Computed values

We ran LMBJ on Hf2ZrCaO7 in C2, #5 (ε_biax = -1% in the (001) plane) and found that its theoretical smallest direct gap is 6.047 eV.
When Ba4Se3Te in I4/mmm, #139 (uniaxial ε_[110] = +1%, ε_⊥ = 0) is calculated with PET-MAD-S 1.6+D3(BJ) (machine-learned potential), the energy relative to the unstrained cell is 0.832 meV/atom and the uniaxial stress, positive in tension is 0.676 GPa.
When CdZn3O4 in P-43m, #215 is calculated with DFT (PBEsol), the energy of formation is -1.34 eV per atom.
We ran PET-MAD-S 1.6 (machine-learned potential) on Cu3AsSe4 in I-42m (+4.5% shear strain between [110] and [001]) (remark: without LO-TO splitting) and found that its top optical phonon is 226 cm⁻¹.
When Ba2Cu2STe2 in C2/m is calculated with PET-OMAD-S (machine-learned potential), the bulk modulus is 42 GPa.
We ran PET-OMat-S (machine-learned potential) on Mg4BaGeSi2 in P4/mmm, #123 and found that its shear modulus (Hill average) is 37.23 GPa, its Young's modulus (Hill average) is 89.00 GPa, its elastic constant C11 is 97.51 GPa, its elastic constant C12 is 21.31 GPa, its elastic constant C13 is 27.97 GPa and its elastic constant C33 is 88.77 GPa.
We ran DFT (PBEsol) on WZrGeSi3 in P4mm, #99 (remark: without LO-TO splitting) and found that its top optical phonon is 353 cm⁻¹.
When NiRhHg3Mg in C2/m, #12 is calculated with r²SCAN+rVV10, the volume is 19.6 Å³ per atom.
We ran DFT (PBEsol) on Ga2Ba3O6 in I4/mmm, #139 and found that its mean electron mass is 0.34 electron masses.
When InCuCd2S4 in I-42m, #121 is calculated with HSE06 hybrid DFT, the theoretical smallest direct gap is 1.485 eV.
When CdAg2Se4 in I41/a, #88 is calculated with r²SCAN+rVV10 (remark: doubtful: the cell's symmetry or starting geometry may have kept it from a lower structure), the theoretical band gap is 0.00 eV.
When InPd9Sb2 in P-3m1, #164 (strained +2.25% in shear between [0001] and [1-100]) is calculated with r²SCAN+SOC, the density of states within about 0.4 eV of the Fermi level is 0.359 states/eV per atom, the energy relative to the unstrained cell is 1.214 meV/atom and the shear stress is 1.079 GPa.
When NiTi2 in I4/mmm, #139 (+2.4% equibiaxial strain in (001), other strain components zero) is calculated with HISS, the lowest optical phonon at the zone centre (negative if imaginary) is 151.0 cm⁻¹.
When Ag4Mg2Sr5Ba in I4/mmm, #139 is calculated with rMS-RPBEl (remark: doubtful: it includes the strain energy of another functional's geometry), the energy of formation is -0.12 eV per atom.
We ran r2SCAN meta-GGA on Sn3Ni2Cu4Sb3 in R32, #155 (ε_biax = +1% in the (11-20) plane) and found that its volume is 18.4 Å³ per atom.
We ran r2SCAN meta-GGA on SnInNb6 in Pm-3, #200 (-1% uniaxial deformation along [001]) and found that its volume is 18.6 Å³ per atom.